Simulation summary

Crystal	System	Theory	Result
the gas-phase ligand exchange Ta(CH3)3I2 + Al(CH3)3 → Ta(CH3)4I + Al(CH3)2I	-	ωB97X-D3(BJ)	d(Ta-I) for the reacting bond of reactant 1 2.67 Å; Mayer bond order of the reacting Ta-I bond in the first reactant 1.14; Hirshfeld partial charge on the Ta atom of the first reactant 0.61 e; reacting Al-C bond distance in reactant 2 1.96 Å; Mayer bond order of the second reactant's reacting aluminum–carbon bond 1.05; aluminum partial charge in reactant 2 (Hirshfeld scheme) 0.59 e
product adduct in the gas-phase ligand-exchange reaction of TaI5 with GeH4 to give TaHI4 and GeH3I	multiplicity = 1	ωB97X-D3(BJ)	Ta-I bond length (bond that breaks during the reaction) 2.97 Å; Ta–I Mayer BO (bond cleaved in the reaction) 0.48; Ge-H bond length (bond that breaks during the reaction) 2.68 Å; Ge–H Mayer BO (bond cleaved in the reaction) 0.03; Ta-H internuclear distance for the bond formed in going from reactants to products 1.73 Å; Ta-H Mayer bond order (bond formed by the reaction) 0.89
protonolysis intermediate (Ta(OH)3I2 + H2O → Ta(OH)4I + HI, gas phase)	2S + 1 = 1, sole reacting bonds: old H-O, new Ta-O	ωB97X-D3(BJ)	Ta-I bond length (bond that breaks during the reaction) 3.91 Å; Ta–I Mayer BO (bond cleaved in the reaction) 0.13; H-O bond length (bond that breaks during the reaction) 1.02 Å; H–O Mayer BO (bond cleaved in the reaction) 0.78; Ta-O internuclear distance for the bond formed in going from reactants to products 2.19 Å; Ta-O Mayer bond order (bond formed by the reaction) 0.50
vapor-phase conversion of TaI5 to Ta(N(CH3)2)I4 by protonolysis with HN(CH3)2 (byproduct HI)	-	ωB97X-D3(BJ)	d(Ta-I) for the reacting bond of reactant 1 2.61 Å; Mayer bond order of the reacting Ta-I bond in the first reactant 1.26; Hirshfeld partial charge on the Ta atom of the first reactant 0.34 e; reacting H-N bond distance in reactant 2 1.01 Å; Mayer bond order of the second reactant's reacting hydrogen–nitrogen bond 0.98